Formula; Case; Theory; Remark; Reaction energy of the ligand's uptake [eV]
amorphous AlOF model; reaction Al* + F* + Zn(C2H5)2(g) → Al(C2H5)* + ZnF(C2H5)(g) at a top Al atom (originally bonded to 4 F and 2 O), in a rebuilt form of the surface, 1.39 nm² cell; rev-vdW-DF2//r²SCAN+rVV10; "not checked against measurements; one site of one small amorphous model"; 0.85